First-principles data

Sc$_{32}$Mg$_{16}$CO$_{15}$ (space group R$\bar{3}$m), no spin | r2SCAN meta-GGA | density: 3.11 g/cm³ | cohesive energy: 4.74 eV/atom | states at Fermi level: 0.604 per eV per atom
BaTe$_{2}$O$_{6}$ (space group Cmcm), Cs$_{Ba}$ center | r²SCAN, against HSE06's band edges | defect's deepest level, from the nearer band edge: 0.89 eV | dopant acceptor level above the valence-band top: 0.89 eV
Li$_{4}$EuIn (space group I4/mmm) | r2SCAN meta-GGA | density: 2.96 g/cm³ | energy above competing phases: 190 meV/atom | cohesive energy: 1.85 eV/atom | states at Fermi level: 0.56 per eV per atom
Fe$_{3}$Co$_{3}$Ge$_{2}$ (space group Pmmm), (112) surface plane | r2SCAN meta-GGA | work function: 4.65 eV
Ta$_{3}$GaSi (space group Cmmm) | r2SCAN meta-GGA (remark: 50% if the elements aren't told apart) | share of the equilibrium shape on its main form of face: 28 %
HfTaN (space group P$\bar{3}$m1) | r2SCAN meta-GGA | bulk modulus: 241 GPa
Mn$_{2}$Ga$_{2}$Si (space group P$\bar{3}$m1), (02$\bar{2}$1) surface plane | r2SCAN meta-GGA | work function: 4.30 eV
Zn$_{8}$PbGe$_{3}$Si$_{4}$P$_{16}$ (space group I$\bar{4}$), (101) surface plane | r2SCAN meta-GGA (remark: perhaps lowered by a distortion) | surface energy: 0.94 J/m2
LuScO2I2 (space group Pmm2) | r²SCAN+rVV10 | formation energy: -2.83 eV/atom
NiHf$_{2}$N$_{2}$ (space group I4/mmm), (110) surface plane | r2SCAN meta-GGA | adsorption energy of whole H2 in r2SCAN: -0.21 eV
Cs$_{2}$PtSe$_{2}$ (space group Immm) | r²SCAN+rVV10 | volume: 31.5 Å³/atom
Mg$_{2}$NiO$_{3}$ (space group C2/m) | r2SCAN meta-GGA | volume: 9.2 Å³/atom